Simulation summary

[HSE06+D3] As23Se2S24Br23 (space group P1): theoretical fundamental gap including spin–orbit effects = 1.78 eV, ρ = 4.21 g/cm³, energy relative to the most stable decomposition products = 24 meV atom⁻¹
[r2SCAN+U] Cu3Mg16O19 (space group R-3): magnetic moment = 0.00 μB per atom
[r2SCAN meta-GGA] In3VO7 (space group R3m): bulk modulus K = 107 GPa
[r2SCAN meta-GGA] ScMg2Ni (space group Cmcm): ρ = 3.24 g/cm³, energy relative to the most stable decomposition products = 0 meV atom⁻¹, crystal binding energy relative to isolated atoms = 3.27 eV atom⁻¹, DOS(E_F) = 0.47 per eV per atom
[r2SCAN+rVV10] IrSiS (space group P2_1/c), (001) slab: E_vac − E_F = 5.28 eV
[r2SCAN+rVV10] CdZn3S4 (space group Pmn21): mean atomic volume = 20.6 Å3/atom
[r2SCAN meta-GGA] Ba9W7O27 (space group R-3m): mean atomic volume = 13.9 Å3/atom
[HSE06+D3] W2Mo7Se5S61 (space group P1): theoretical bandgap energy = 2.37 eV
[r2SCAN meta-GGA] Ni5Ga2SiB2 (space group P4/mbm): mean atomic volume = 10.3 Å3/atom
[r2SCAN meta-GGA] AlGeAsO6 (space group Pmn2_1): ρ = 5.44 g/cm³, energy relative to the most stable decomposition products = 32 meV atom⁻¹, crystal binding energy relative to isolated atoms = 5.07 eV atom⁻¹
[r2SCAN meta-GGA] Sc2HfCO2 (space group P6_3/mmc): G-modulus = 138 GPa, Young's modulus (Y) = 334 GPa
[HSE06 hybrid DFT] ordered Cd0.5Zn0.5P2 (space group C222_1): theoretical bandgap energy = 1.91 eV